According to r2SCAN+rVV10, a full inhibitor layer of butyl(dimethylamino)dimethylsilane (bound by SiMe2(nBu)(NMe2) → SiC8H20N* + ½ H2) on pristine Ru(0001) (1.9 molecules per nm² in a 1.57 nm² surface cell) has a largest opening diameter after removal of the most weakly bound molecule of 4.4 angstrom, a fractional coverage based on van der Waals radii of 0.91, a diameter of the largest gap in the layer of 1.8 angstrom and a mean thickness of the molecular layer, from the surface to each molecule's top atom of 7.3 angstrom.